Calculated properties

compound & case & theory & remark & result \\
\hline
α-cristobalite SiO$_2$(101) slab bearing 4.9 single silanols (≡Si-OH) per square nanometer of surface & band of the antisymmetric C-H stretch of CH3 bonded to C (the higher in wavenumber of 2 such; one mode per cell) at the reacting site after the step O-MoCl4* + BEt3 → O-MoEtCl3* + BEt2Cl (earlier: MoCl5 binds at O-H and loses Cl as HCl), 1.6 nm² per periodic cell & rev-vdW-DF2 & not checked against measurements; the product may have lower forms & infrared intensity (per cell, field normal to the surface) 0.1 km/mol \\
amorphous In-Ga oxide (In:Ga = 3:1) & In atom (neighbours O at 2.07, 2.09, 2.11 and 2.12 Å; nearest metal In at 3.11 Å; 2.48 Å from the defect) at an O vacancy (charge +2; the missing O was bonded to 3 In; nearest metals In at 2.5 Å, In at 2.6 Å, In at 2.9 Å, Ga at 3.1 Å and In at 3.2 Å) & HSE06 on r2SCAN geometries & such values missed their lab check, which had only other elements; a learned potential made the glass; includes a lasting rearrangement of the glass & quadrupole coupling C_Q of ¹¹⁵In -256 MHz; field-gradient asymmetry η 0.73 \\
thermal ALD of Cu on Cu(111) from Cu(hfac)(cod), then O2, then H2 & doses: 10 Pa for 2 s then 100 Pa for 10 s then 100 Pa for 10 s, with 5 s purges, cod: 1,5-cyclooctadiene, hfac: hexafluoroacetylacetonate & a mean-field microkinetic model on optB88-vdW//rev-vdW-DF2 (worse than guessing on published processes) & this model missed its lab check; the precursor already loosens a ligand as it lands; the model has no sink for the precursor's carbon, so any that stays limits growth; saturation is unsure, as dense layers rebuild the surface; self-limited growth, with solid C favoured; growth that counts as self-limited may still rise with the dose & net Cu growth per cycle (200 °C) 1.0 atoms/nm² \\
H-terminated Ge(100)-(2×1) (one H per dimer atom) & etch step (*Ge)2GeI2 → the surface without it + GeI2(g) (GeI2 leaving; once the site has reacted with 1 HI), A$_{cell}$ = 1.28 nm² & rev-vdW-DF2//r2SCAN+rVV10 & not checked against measurements & reaction energy (to the adsorbed products, before desorption) 1.08 eV \\